[rev-vdW-DF2] Ni(tmeda)Cl2 adsorbed on Ni/Si-terminated NiSi(111) precovered with 2.6 H per nm², 1.54 nm² cell, tmeda: tetramethylethylenediamine (remark: an adsorbed state may be short-lived): net adsorbate charge (Bader partitioning of the electron density) = -0.56 e, Δφ on adsorption = -1.55 eV, harmonic ν_max of the adsorbate = 3056 cm⁻¹
[r2SCAN+rVV10] SiMe3F adsorbed on bare Si(100), with buckled dimers (p(2×2)), molecular adsorption, coverage 0.85 nm⁻² (remark: at best metastable, as a reacted form is lower in r2SCAN+rVV10): Bader net charge on the adsorbed molecule or its fragments = -0.07 e, vacuum level shift upon adsorption = -1.12 eV
[r2SCAN+rVV10] HNMe2 adsorbed on Si0.5Ge0.5(100)-(2×1), with one H on each dimer atom, molecular adsorption, coverage 0.82 nm⁻² (remark: one random arrangement of the alloy): Bader net charge on the adsorbed molecule or its fragments = 0.00 e, vacuum level shift upon adsorption = -0.30 eV
[rev-vdW-DF2] Pt(cyclo[CH2CH2CHCHCH2CHCHCH])(CH3)2 adsorbed on Si-terminated PtSi(011) (axes b < a < c): net adsorbate charge (Bader partitioning of the electron density) = -0.60 e, work function shift on adsorption at 1 adsorbate per 1.58 nm² = -1.16 eV, harmonic ν_max of the adsorbate = 3058 cm⁻¹
[rev-vdW-DF2] Ir(cyclo[C(CH2)CHCHCHCH])(chd) adsorbed on Ir(111), chd: 1,3-cyclohexadiene: net adsorbate charge (Bader partitioning of the electron density) = 0.08 e, work function shift on adsorption at 1 adsorbate per 1.61 nm² = -1.31 eV, harmonic ν_max of the adsorbate = 3078 cm⁻¹
[r2SCAN+rVV10] SiH4 adsorbed on Co(0001) precovered with 1 ML H in fcc hollows, molecular adsorption, coverage 1.19 nm⁻²: Bader net charge on the adsorbed molecule or its fragments = -0.01 e, ΔΦ = -0.03 eV, absolute value of the Hirshfeld magnetic moment on the adsorbate = 0.00 Bohr magnetons
[rev-vdW-DF2] atomic molybdenum on the Mo(321) surface precovered with carbon at 7.2 atoms/nm², in-plane cell area 1.11 nm² (remark: the surface itself rearranges): net adsorbate charge (Bader partitioning of the electron density) = 0.54 e, Δφ on adsorption = -0.09 eV, harmonic ν_max of the adsorbate = 194 cm⁻¹
[r2SCAN+rVV10] Cu(111) with adsorbed PF5 and no other surface species or termination layer, molecular adsorption, coverage 1.14 nm⁻²: Bader net charge on the adsorbed molecule or its fragments = -0.06 e, ΔΦ = -0.16 eV
[rev-vdW-DF2] Ti(HBr)(NH) adsorbed on N/Ti-terminated TiN(100): net adsorbate charge (Bader partitioning of the electron density) = -0.04 e, work function shift on adsorption at 1 adsorbate per 1.07 nm² = 0.15 eV, harmonic ν_max of the adsorbate = 3430 cm⁻¹
[r2SCAN+rVV10] Si2Cl6 adsorption complex on OH-covered amorphous Al2O3, with 7.2 OH groups/nm², molecular adsorption, coverage 0.90 nm⁻² (remark: one small patch, and a learned potential made the glass; the surface is metastable, as it has a lower form; a bond of the surface opens): Bader net charge on the adsorbed molecule or its fragments = -0.01 e, vacuum level shift upon adsorption = 0.85 eV
[r2SCAN+rVV10] acetylacetone (enol) adsorbed on bare β-Si3N4(0001), molecular adsorption, coverage 0.67 nm⁻² (remark: the surface is metastable, as it has a lower form; at best metastable, as a reacted form is lower in r2SCAN+rVV10): Bader net charge on the adsorbed molecule or its fragments = -0.42 e, vacuum level shift upon adsorption = -1.03 eV
[rev-vdW-DF2] adsorbed SiI on Si-terminated TaSi2(10-12): net adsorbate charge (Bader partitioning of the electron density) = -0.33 e, work function shift on adsorption at 1 adsorbate per 1.53 nm² = 0.05 eV, harmonic ν_max of the adsorbate = 394 cm⁻¹
[r2SCAN+rVV10] AsH3/monoclinic HfO2(-111) adsorption system, bare surface, molecular adsorption, coverage 0.76 nm⁻²: Bader net charge on the adsorbed molecule or its fragments = 0.07 e, vacuum level shift upon adsorption = -0.40 eV
[rev-vdW-DF2] Ni(111) with adsorbed CHCN: net adsorbate charge (Bader partitioning of the electron density) = -0.83 e, work function shift on adsorption at 1 adsorbate per 0.85 nm² = -0.21 eV, harmonic ν_max of the adsorbate = 2997 cm⁻¹
[r2SCAN+rVV10] Al(111) with adsorbed WF6 and no other surface species or termination layer, molecular adsorption, coverage 0.91 nm⁻² (remark: partly dissociated, with a bond stretched by over 18%; at best metastable, as a reacted form is lower in r2SCAN+rVV10; some Bader basins are ill defined): Bader net charge on the adsorbed molecule or its fragments = -2.31 e
[rev-vdW-DF2] Zr(cyclo[CCHCHCHCH])(CH3)2Cp adsorbed on Si-terminated ZrSi2(021) (axes c < a < b): net adsorbate charge (Bader partitioning of the electron density) = -1.05 e, work function shift on adsorption at 1 adsorbate per 1.53 nm² = -1.12 eV, harmonic ν_max of the adsorbate = 3156 cm⁻¹
[rev-vdW-DF2] adsorbed Si(CH3)2(N(C(CH3)(NCH3))(CH3)) on the Ru(0001) surface: net adsorbate charge (Bader partitioning of the electron density) = -0.16 e, work function shift on adsorption at 1 adsorbate per 1.02 nm² = -1.41 eV, harmonic ν_max of the adsorbate = 3060 cm⁻¹
[rev-vdW-DF2] cyclo[CH2CH2CH2CHCHCH] adsorbed on Al-terminated γ-TiAl(110): net adsorbate charge (Bader partitioning of the electron density) = -0.84 e, work function shift on adsorption at 1 adsorbate per 1.37 nm² = -0.26 eV, harmonic ν_max of the adsorbate = 3032 cm⁻¹
[rev-vdW-DF2] Ni(iPr-dad)2 adsorbed on Al/Ni-terminated NiAl(110) precovered with 12.2 Al per nm², 1.64 nm² cell, iPr-dad: 1,4-diisopropyl-1,4-diazabutadiene: net adsorbate charge (Bader partitioning of the electron density) = -0.26 e, Δφ on adsorption = -1.06 eV, harmonic ν_max of the adsorbate = 3081 cm⁻¹
[r2SCAN+rVV10] phenol adsorbed on α-cristobalite SiO2(101) with 4.9 single silanols per nm², coverage 0.61 per nm², intact: Bader net charge on the adsorbed molecule or its fragments = 0.03 e, vacuum level shift upon adsorption = -0.10 eV
[rev-vdW-DF2] Rh(111) with adsorbed PF2O: net adsorbate charge (Bader partitioning of the electron density) = -0.29 e, work function shift on adsorption at 1 adsorbate per 1.01 nm² = 0.40 eV, harmonic ν_max of the adsorbate = 981 cm⁻¹
[rev-vdW-DF2] CH2C(CH)NH2 adsorbed on Mo/N-terminated β-Mo2N(001) (remark: the program warned about an electronic state): net adsorbate charge (Bader partitioning of the electron density) = -0.85 e, work function shift on adsorption at 1 adsorbate per 1.08 nm² = -0.48 eV, harmonic ν_max of the adsorbate = 3435 cm⁻¹
[rev-vdW-DF2] SiBrI2(ads) on the mixed Si–Ti termination of C54-TiSi2(131) (unit cell edges a < b < c) (remark: some starts fell apart, so it may be short-lived): net adsorbate charge (Bader partitioning of the electron density) = -0.75 e, work function shift on adsorption at 1 adsorbate per 1.11 nm² = 0.43 eV, harmonic ν_max of the adsorbate = 386 cm⁻¹
[rev-vdW-DF2] CH3NC(CH3)NC on Al/Rh-terminated RhAl(110): net adsorbate charge (Bader partitioning of the electron density) = -0.91 e, work function shift on adsorption at 1 adsorbate per 1.01 nm² = -0.98 eV, harmonic ν_max of the adsorbate = 3066 cm⁻¹